{"compound": "amorphous InGaZnO4 cooled from the melt at 270 K/ps", "system": "O atom (bonded to 1 In and 2 Ga; to 2 In and 2 Ga without the defect; 3.88 Å from the defect) at an O vacancy holding one H (charge -1; as H on metal; the missing O was bonded to 1 In, 1 Ga and 2 Zn; nearest metals Ga at 1.9 Å, Zn at 2.4 Å, Zn at 2.5 Å, In at 2.9 Å and Ga at 3.4 Å)", "method": "r2SCAN meta-GGA", "remark": "such values missed their lab check; a learned potential made the glass; it may ionize in a larger cell; metals trap two of the electrons, and in HSE06 such forms are almost never as stable as charge +1", "quadrupole coupling C_Q of ¹⁷O [MHz]": 4.59, "field-gradient asymmetry η": 0.10}